Computed values

Hf₂Ta₂O₉ (hafnium tantalum oxide) (space group P2/c) / r²SCAN / crystal density 10.77 g cm⁻³ / E_compound − E_competing phases 20 meV per atom / cohesive energy 7.57 eV/atom
CoRuF₈ (cobalt ruthenium fluoride) (space group C2/m) / r²SCAN / average volume per atom 12.7 Å³/atom